- Pnma SrCaGe(001) on F-43m BAs(110): r2SCAN+rVV10 W_sep 0.99 J m⁻², shortest nearest-neighbor distance across the interface 2.45 angstrom, dipole potential step across the interface -2.40 eV